Simulation summary

Q: What does HSE06 on r2SCAN geometries give for an O atom (bonded to 4 In; 2.67 Å from the defect) at an O vacancy holding one H (charge -1; as H on metal; the missing O was bonded to 2 In and 2 Zn; nearest metals Zn at 2.0 Å, In at 2.0 Å, Zn at 2.2 Å, In at 2.4 Å and Zn at 3.1 Å) in amorphous In-Ga-Zn oxide (In:Ga:Zn = 5:1:6) (remark: such values missed their lab check; a learned potential made the glass; it may ionize in a larger cell; metals trap two of the electrons, and in HSE06 such forms are almost never as stable as charge +1)?
A: The electric quadrupole coupling constant C_Q of the O-17 nucleus is -2.27 MHz.